Computed values

[LAK on r2SCAN geometries] amorphous In-Zn-O with In:Zn = 2:1, O atom (bonded to 2 In and 2 Zn; 2.76 Å from the defect) at an O vacancy holding two H (charge 0; as two H on metals; the missing O was bonded to 2 In and 2 Zn; nearest metals In at 2.1 Å, Zn at 2.2 Å, Zn at 2.3 Å, In at 2.3 Å and Zn at 3.3 Å) (remark: such values missed their lab check; a learned potential made the glass; the sign means little, as η is near 1): ¹⁷O quadrupole coupling C_Q (eQV_zz/h) = 1.39 MHz
[DFT (r2SCAN)] amorphous InGaZnO4, O atom (bonded to 1 In and 2 Ga at 1.83 to 2.16 Å), defect-free, quenched sample 5 (remark: such values missed their lab check; a learned potential made the glass): ¹⁷O quadrupole coupling C_Q (eQV_zz/h) = 5.73 MHz, quadrupolar asymmetry = 0.04